Simulation summary

Ag8BiZn16Ga7S32 (I-42m) was studied in r2SCANh, where its volume equals 21 Å³ per atom.

Within r²SCAN, Sc₈Ni₂Ru (#12) is found to have a volume of 20 Å³ per atom.